Computed values

Within HSE06 hybrid DFT, ScAlBi2O6 (scandium aluminum bismuth oxide) [Cm] (remark: doubtful: it includes the strain energy of another functional's geometry) is found to have a mixing energy relative to ScBiO3 and AlBiO3 in the C2/m structure of 22.57 meV/atom.